Calculated properties

- reaction Al(acac)(CH3)* → Al(CH3)* + acac* on Ru(0001), acac: acetylacetonate: r²SCAN+rVV10//rev-vdW-DF2 (remark: this method puts whole depositions too far uphill) reaction energy (each species adsorbed separately) 0.94 eV